Simulation summary

crystal & space group & theory & result \\
\hline
RbSbO(OH)4 & P-1 & DFT-r2SCAN & Bader volume averaged over Rb sites 26.1 Å^3; Bader volume averaged over Sb sites 9.0 Å^3; Bader volume averaged over O sites 16.7 Å^3; Bader volume averaged over H sites 1.9 Å^3 \\
Li4CrNbO6 & C2 & r2SCAN+U & Bader volume averaged over Li sites 2.9 Å^3; Bader volume averaged over Cr sites 7.5 Å^3; Bader volume averaged over Nb sites 8.7 Å^3; Bader volume averaged over O sites 13.4 Å^3 \\
Cs2MgU2S6 & C2/m & r2SCAN+rVV10 & Bader volume averaged over Cs sites 37.0 Å^3; Bader volume averaged over Mg sites 6.2 Å^3; Bader volume averaged over U sites 19.5 Å^3; Bader volume averaged over S sites 32.8 Å^3 \\
YCuSn & P63mc & DFT-r2SCAN & Bader volume averaged over Y sites 16.2 Å^3; Bader volume averaged over Cu sites 18.8 Å^3; Bader volume averaged over Sn sites 29.6 Å^3 \\
VPN3 & Amm2 & DFT-r2SCAN & Bader volume averaged over V sites 8.2 Å^3; Bader volume averaged over P sites 3.5 Å^3; Bader volume averaged over N sites 15.9 Å^3 \\
WMo11 & Immm & DFT-r2SCAN & Bader volume averaged over W sites 16.9 Å^3; Bader volume averaged over Mo sites 15.5 Å^3 \\
RbSc5Se8 & C2/m & r2SCAN+rVV10 & Bader volume averaged over Rb sites 29.8 Å^3; Bader volume averaged over Sc sites 10.7 Å^3; Bader volume averaged over Se sites 34.0 Å^3 \\
Au3In2Sb & Cmcm & DFT-r2SCAN & Bader volume averaged over Au sites 23.8 Å^3; Bader volume averaged over In sites 20.3 Å^3; Bader volume averaged over Sb sites 24.5 Å^3 \\
Ni6GeAs & P4/mmm & DFT-r2SCAN & Bader volume averaged over Ni sites 10.4 Å^3; Bader volume averaged over Ge sites 12.4 Å^3; Bader volume averaged over As sites 13.9 Å^3 \\
SrPt4B & P6/mmm & DFT-r2SCAN & Bader volume averaged over Sr sites 16.7 Å^3; Bader volume averaged over Pt sites 19.3 Å^3; Bader volume averaged over B sites 6.3 Å^3 \\
LiCeBiS4 & Imma & r2SCAN+rVV10 & Bader volume averaged over Li sites 4.2 Å^3; Bader volume averaged over Ce sites 18.4 Å^3; Bader volume averaged over Bi sites 21.5 Å^3; Bader volume averaged over S sites 34.0 Å^3 \\
C9H21P & P-1 & r2SCAN+rVV10 & Bader volume averaged over C sites 9.5 Å^3; Bader volume averaged over H sites 6.8 Å^3; Bader volume averaged over P sites 18.1 Å^3 \\